{"compound": "Zn6S3Se2Te", "space_group": "Cm", "system": "neutral Te-on-S antisite (site 1 of 3), 36-atom cell", "method": "DFT-PBEsol", "calculated max. energy gap near EF [eV]": 1.024, "calculated energy gap between occupied and unoccupied states [eV]": 1.024}
{"compound": "monoclinic LiBaBO3", "space_group": "#14", "system": "germanium substituting for boron (GeB), substitution level 1/8", "method": "B3LYP", "remark": "doubtful: the cell isn't fully relaxed", "calculated max. energy gap near EF [eV]": 2.463, "calculated energy gap between occupied and unoccupied states [eV]": 2.319, "total magnetic moment per cell [Bohr magnetons]": 1, "max. atomic spin moment ms [Bohr magnetons]": 0.130}
{"compound": "wolframite-type InVO4", "method": "HISS", "calculated max. energy gap near EF [eV]": 3.889, "calculated energy gap between occupied and unoccupied states [eV]": 3.889}
{"compound": "orthorhombic VSe", "space_group": "#63", "system": "iron substituting for vanadium (Fe_V), substitution level 1/16", "method": "HISS", "calculated max. energy gap near EF [eV]": 3.391, "calculated energy gap between occupied and unoccupied states [eV]": 3.391, "total magnetic moment per cell [Bohr magnetons]": 1, "max. atomic spin moment ms [Bohr magnetons]": 3.664}
{"compound": "V2Pt3S3Se7", "system": "neutral platinum vacancy (Vac_Pt) (site 2 of 3) in a sheet, simulation box of 30 atoms", "method": "HSEsol", "calculated max. energy gap near EF [eV]": 1.071, "calculated energy gap between occupied and unoccupied states [eV]": 1.071, "total magnetic moment per cell [Bohr magnetons]": 4, "max. atomic spin moment ms [Bohr magnetons]": 1.218}
{"compound": "trigonal Th2NAsO", "space_group": "#156", "method": "DFT-HSE06", "calculated max. energy gap near EF [eV]": 1.550, "calculated energy gap between occupied and unoccupied states [eV]": 1.550}
{"compound": "LiNbO3-type ZnTiO3", "space_group": "#161", "system": "bismuth substituting for titanium (BiTi), substitution level 1/8", "method": "AM05+U", "calculated max. energy gap near EF [eV]": 1.852, "calculated energy gap between occupied and unoccupied states [eV]": 0.000, "measured": "undoped ZnTiO3 (R-3): band gap 3.06 eV"}
{"compound": "hexagonal KAs4O6Br", "space_group": "#191", "system": "neutral copper interstitial defect (Cu_i), simulation box of 36 atoms", "method": "DFT-HSE06", "remark": "doubtful: a missing or small moment may come from starting with too little spin, or none", "calculated max. energy gap near EF [eV]": 2.916, "calculated energy gap between occupied and unoccupied states [eV]": 0.000}
{"compound": "orthorhombic Cd3S2Te", "space_group": "#43", "system": "antimony substituting for tellurium (SbTe), substitution level 1/4", "method": "DFT-HSE06", "calculated max. energy gap near EF [eV]": 1.025, "calculated energy gap between occupied and unoccupied states [eV]": 0.000}
{"compound": "monoclinic NiV2O6", "space_group": "#15", "system": "neutral vanadium vacancy (Vac_V), simulation box of 36 atoms", "method": "DD-r²SCANH", "calculated max. energy gap near EF [eV]": 2.129, "calculated energy gap between occupied and unoccupied states [eV]": 2.129, "total magnetic moment per cell [Bohr magnetons]": 9, "max. atomic spin moment ms [Bohr magnetons]": 1.920}
{"compound": "langasite-type Ca3Al3Si2TaO14", "method": "SG4", "calculated max. energy gap near EF [eV]": 4.637, "calculated energy gap between occupied and unoccupied states [eV]": 4.637}
{"compound": "orthorhombic ZnCrAlS4", "space_group": "#74", "method": "DFT-HSE06", "calculated max. energy gap near EF [eV]": 2.247, "calculated energy gap between occupied and unoccupied states [eV]": 2.247, "max. atomic spin moment ms [Bohr magnetons]": 2.952}